Calculated properties

ordered TiSi₀.₅Ge₁.₅ [Pc, No. 7]; DFT-PBE; enthalpy of formation: -0.42 eV/atom
barium iron niobate [P4/mmm, No. 123], +1.5% (001) biaxial strain; MACE-MPA-0 (machine-learned potential); strain energy per atom: 4.771 meV/atom; average in-plane stress (tensile positive): 3.569 GPa
HfPt2SeTe5 [P3m1]; DFT-r2SCAN (remark: doubtful: it includes the strain energy of another functional's geometry); enthalpy of formation: -0.68 eV/atom
hexagonal gallium telluride; PBE+D3(BJ); energy relative to the P63mc phase: -0.97 meV/atom
cubic LaAlO3 [Pm-3m], +3% biaxial strain in the (111) plane; DFT-PBE (remark: without LO-TO splitting); ω_max(Γ): 600 cm⁻¹
tantalum arsenide [I4₁md, No. 109]; SCAN; enthalpy of formation: -0.58 eV/atom
ScNbNi₂ [Pm, No. 6], +2.4% strain along the [100] axis, no transverse cell relaxation; PET-OMat-S (machine-learned potential); strain energy per atom: 3.859 meV/atom; uniaxial normal stress (compression negative): 3.137 GPa
ZnSiSb₂ [R3m, No. 160]; PET-OMat-S (machine-learned potential); enthalpy of formation: 0.10 eV/atom
TiW₂ [I4/mmm, No. 139]; DFT-PBEsol; V/N: 15.6 Å^3/atom
InGaNAs [Pmm2, No. 25]; PET-OMat-S (machine-learned potential); bulk modulus B0: 80 GPa
Cs2MnSe2 [Ibam]; DFT (LDA); total magnetic moment per atom: 1.00 μB per atom
silver carbonate [P2₁/m, No. 11], uniaxial strain ε = -2.4% along [010]; GW (G₀W₀@PBE); calculated band gap: 1.80 eV; vs experimental value: unstrained Ag2CO3 (monoclinic, P21/m): band gap = 2.5 eV